Calculations on Pb<sub>2</sub>ZnO<sub>2</sub>I<sub>2</sub> in C2/m, No. 12 (at the lattice parameters of Pb<sub>2</sub>CdO<sub>2</sub>I<sub>2</sub>) with GW (G0W0 from r2SCAN) yield a theoretical smallest direct gap of 3.165 eV.